monoclinic CrFe3O6 (C2/m) by HSE06 hybrid DFT -> Eg (HSE06) 2.82 eV
cubic SnAuGd (F-43m) by r2SCAN meta-GGA -> density 10.23 g/cc, energy above the lowest-energy combination of other phases -159 meV/atom, cohesion energy 4.48 eV/atom
monoclinic CrAsS4 (C2/m) by DFT (PBE) -> ΔHf -0.28 eV/atom
cubic Hg2Mg2SF6 (Fd-3m) by HSE06 hybrid DFT -> theoretical minimum vertical gap between the valence and conduction bands 4.50 eV